Simulation summary

NiPt5 [P-62m] / r²SCAN / n(Ni 3d) per atom summed over filled states: 8.7 / occupied Ni 3d band centre relative to EF: -2.06 eV / n(Pt 5d) per atom summed over filled states: 9.0 / occupied Pt 5d band centre relative to EF: -3.42 eV
TiPd₅Sn [P4/mmm, tetragonal] / r²SCAN / n(Sn 5p) per atom summed over filled states: 2.7 / occupied Sn 5p band centre relative to EF: -3.63 eV
WMnIr2 [P4/mmm] / r²SCAN / n(W 5d) per atom summed over filled states: 4.9 / occupied W 5d band centre relative to EF: -3.64 eV / n(Mn 3d) per atom summed over filled states: 5.7 / occupied Mn 3d band centre relative to EF: -2.61 eV / n(Ir 5d) per atom summed over filled states: 7.9 / occupied Ir 5d band centre relative to EF: -3.83 eV
Cs₃NaAu₂As₂ [Pm, monoclinic] / r²SCAN+rVV10 / n(Cs 5p) per atom summed over filled states: 6.0 / cesium 5p band centre (filled states only, valence band top at zero): -9.58 eV / n(Au 5d) per atom summed over filled states: 9.7 / gold 5d band centre (filled states only, valence band top at zero): -3.81 eV / n(As 4s) per atom summed over filled states: 1.8 / arsenic 4s band centre (filled states only, valence band top at zero): -9.97 eV
Mg2NiRuAs2 [Ibam] / r²SCAN / n(Ni 3d) per atom summed over filled states: 8.9 / occupied Ni 3d band centre relative to EF: -2.14 eV / n(Ru 4d) per atom summed over filled states: 7.6 / occupied Ru 4d band centre relative to EF: -2.72 eV / n(As 4s) per atom summed over filled states: 1.7 / occupied As 4s band centre relative to EF: -12.20 eV
Y₅Al₂Sn [I4/mcm, tetragonal] / r²SCAN / n(Y 4d) per atom summed over filled states: 2.0 / occupied Y 4d band centre relative to EF: -1.50 eV / n(Al 3p) per atom summed over filled states: 2.5 / occupied Al 3p band centre relative to EF: -1.63 eV / n(Sn 5s) per atom summed over filled states: 1.4 / occupied Sn 5s band centre relative to EF: -7.58 eV
Ti₃Ni₄Zn [R3̄m, rhombohedral] / r²SCAN / n(Ti 3d) per atom summed over filled states: 3.0 / occupied Ti 3d band centre relative to EF: -2.48 eV / n(Ni 3d) per atom summed over filled states: 8.8 / occupied Ni 3d band centre relative to EF: -2.48 eV / n(Zn 3d) per atom summed over filled states: 9.9 / occupied Zn 3d band centre relative to EF: -7.33 eV
Zr3Pd4In2 [P-3m1] / r²SCAN / n(In 5p) per atom summed over filled states: 2.5 / occupied In 5p band centre relative to EF: -2.83 eV
Cs₂ReO₃Cl₃ [Pnma, orthorhombic] / r²SCAN+rVV10 / n(Cs 5p) per atom summed over filled states: 6.0 / cesium 5p band centre (filled states only, valence band top at zero): -6.02 eV / n(Re 5d) per atom summed over filled states: 4.0 / rhenium 5d band centre (filled states only, valence band top at zero): -4.85 eV / n(O 2p) per atom summed over filled states: 4.6 / oxygen 2p band centre (filled states only, valence band top at zero): -3.06 eV
Li2Ag2Au2InAl [P-4m2] / r²SCAN / n(Ag 4d) per atom summed over filled states: 9.8 / occupied Ag 4d band centre relative to EF: -5.31 eV / n(Au 5d) per atom summed over filled states: 9.7 / occupied Au 5d band centre relative to EF: -5.02 eV / n(In 5s) per atom summed over filled states: 1.4 / occupied In 5s band centre relative to EF: -5.98 eV
V12CoAl3 [Pmmm] / r²SCAN / n(V 3d) per atom summed over filled states: 4.0 / occupied V 3d band centre relative to EF: -1.54 eV / n(Co 3d) per atom summed over filled states: 7.8 / occupied Co 3d band centre relative to EF: -2.26 eV / n(Al 3p) per atom summed over filled states: 2.6 / occupied Al 3p band centre relative to EF: -2.69 eV
Cs₂Pt(CN)₄Cl₂ [C2/c, monoclinic] / r²SCAN / n(N 2p) per atom summed over filled states: 3.6 / nitrogen 2p band centre (filled states only, valence band top at zero): -1.64 eV / n(Cl 3p) per atom summed over filled states: 5.4 / chlorine 3p band centre (filled states only, valence band top at zero): -1.10 eV